Computed values

Q: What does HSE give for tetragonal AlN$_4$Sc$_2$Y (space group No. 99) (using the Sc$_2$InAlN$_4$ cell parameters)?
A: The theoretical smallest valence-to-conduction band gap at the same k-point is 0.864 eV.

Q: What does GGA-PBEsol give for cubic AlHfIrRu (space group No. 216)?
A: The softest optical mode frequency at q = 0 (negative if unstable) is 173.8 cm⁻¹.